Simulation summary

CoNi3Al3 (Imm2), (100) facet, 4.0 Å film / PBEsol / net magnetic moment 0.22 μB/atom
Ni2MnGa (I4/mmm), (100) facet, 5.6 Å film / LDA / net magnetic moment 1.04 μB/atom
β-dinickel diphosphate / PBEsol (remark: not the ground state) / net magnetic moment 0.36 μB/atom
CsRb2Cr3Se6 (Cm) / PBEsol / net magnetic moment 0.75 μB/atom
Co4ZnGa3 (R-3m), (11-20) facet, 6.0 Å film / PBEsol (remark: doubtful) / net magnetic moment 0.20 μB/atom
MnCo5Ga6 (Immm), (001) surface, 12.0 Å film / r²SCAN+rVV10 / net magnetic moment 0.65 μB/atom
CoPt2Ni3 (Cm), (010) facet, 6.6 Å film / PBEsol / net magnetic moment 0.82 μB/atom
DyAgCu3Au (Cm) / r2SCAN / net magnetic moment 0.81 μB/atom
UIr2Si2 (P4/nmm), (100) facet, 8.1 Å film / r2SCAN (remark: not the ground state) / net magnetic moment 0.53 μB/atom
Fe2Pd3Au (P4/mmm), (110) facet, 5.8 Å film / PBEsol / net magnetic moment 1.22 μB/atom
Ni4Mn3Fe (I4/mmm) / HSE06 / net magnetic moment 2.27 μB/atom
LaFeSn3 (I4mm), (100) facet, 9.3 Å film / vdW-DF2 / net magnetic moment 0.25 μB/atom
Rb2MnHgCl6 (R-3), (11-20) surface, 10.9 Å film / r2SCAN (remark: not the ground state) / net magnetic moment 0.50 μB/atom
CoNi2Ir (P4/mmm) / PBEsol / net magnetic moment 0.95 μB/atom
MnIr3 (Pm-3m), (111) facet, 8.7 Å film / BEEF-vdW / net magnetic moment 0.65 μB/atom
LaCo2Pt2Si (Cmmm) / PBEsol+SOC / net magnetic moment 0.28 μB/atom
Fe4Pt (I4/m) / r²SCAN+rVV10 / net magnetic moment 2.39 μB/atom
Ru3CoNi2 (Cm), (010) facet, 6.5 Å film / r2SCAN (remark: doubtful) / net magnetic moment 0.63 μB/atom
GdHg (Pm-3m), (110) facet, 7.8 Å film / HSE06 / net magnetic moment 3.94 μB/atom
FePt5 (P-62m) / r2SCAN / net magnetic moment 0.90 μB/atom
NdCo2B2 (I4/mmm) / HSE06 / net magnetic moment 0.63 μB/atom; vs experiment: saturation moment per atom = 0.252 μB
W2Mo2Co (Cm) / r2SCAN / net magnetic moment 0.44 μB/atom
MnB (Cmcm), (001) surface, 8.8 Å film / LDA / net magnetic moment 1.04 μB/atom
V6Fe7 (R-3m), (10-11) facet, 7.8 Å film / r²SCAN+rVV10 (remark: doubtful) / net magnetic moment 1.18 μB/atom
Mn2AlO6, (10-10) thin film, about 8 Å thick (on the ordered crystal's own axes), with Fe for the outermost Mn / r2SCAN / net magnetic moment 0.67 μB/atom
Mg2Cr2O7 (C2/m), (110) facet, 4.9 Å film / PBEsol / net magnetic moment 0.18 μB/atom
Rh2CoAl (Fm-3m) / LDA / net magnetic moment 0.74 μB/atom
Fe2Pt3Al (Cmmm) / rVV10+SOC / net magnetic moment 1.03 μB/atom
Tl4Cr2F2ICl5 (C2/m) / HISS / net magnetic moment 0.57 μB/atom
Ti2CoAl (R3m), (11-20) surface, 8.5 Å film / LDA / net magnetic moment 0.01 μB/atom
ErCuPb (P6_3mc) / PBEsol / net magnetic moment 0.88 μB/atom
Na2CuF4 (P2_1/c), (010) facet, 4.6 Å film / r2SCAN / net magnetic moment 0.14 μB/atom